DFT results

crystal	space group	theory	theoretical band gap [eV]	measured
HfW₂O₈ (hafnium tungstate)	C2/c	DD-r2SCANH with spin-orbit coupling	6.0	-
KBiTi2O6	R3	r2SCAN+rVV10	3.0	K0.5Bi0.5TiO3 (alloy, P4mm): optical gap 3.01 eV (ceramic, direct, (αhν)^2 plot, UV-visible Tauc plot)
HfBe	Cmcm	GGA-PBE	0.0	-
Zn2Ru5Se10S2	Pmn21	r2SCAN meta-GGA	0.8	-
RbOH	P21/m	r2SCAN meta-GGA	3.9	-
Cu₂SiP₂	I4̄2d	HSEsol	0.0	-
Ca2Co11Ni6	R-3m	r2SCAN meta-GGA	0.0	-
Ca₂PbSnTe₄	P4/mmm	HSE06 hybrid DFT	0.8	-
Bi₂O₃ (bismuth sesquioxide)	Pnma	HSE06 hybrid DFT	2.8	Bi2O3 (α): band gap 2.85 eV (indirect)
Rb₂SiBrF₅	P4/nmm	DD-r2SCANH with spin-orbit coupling	8.7	-
LiRu₂Si	Fm3̄m	GGA-PBE	0.0	-
MoCl3	C2/m	HSE06 hybrid DFT	3.6	-
V₂MnB₂	P4/mbm	r2SCAN meta-GGA	0.0	-
CuVCl₄	I4̄	GGA-PBE	0.9	-
Sc₂C (discandium carbide)	P6₃mc	HSE06 hybrid DFT	0.0	-
Na₃Li₃OS₂	I4̄m2	r2SCANh	3.6	-
GaAl₂TeBr₅	Pm	HSEsol	4.1	-
Lu₂TiO₅	C2/m	HSE06 hybrid DFT	4.5	-
FrCaI₃	P6₃/mmc	r2SCAN+rVV10	3.9	-
Al2Te5	I4/m	r2SCAN+rVV10	1.5	-
VMnSi₄	Cmmm	HSE06 hybrid DFT	0.0	-
Fe₃CrO₆	R32	HSE06 hybrid DFT	3.4	-
LuPdGa₂	Cmcm	r2SCAN meta-GGA	0.0	-
FeSbO₄ (ferric antimonate)	P2₁/c	HSE06 hybrid DFT	3.4	-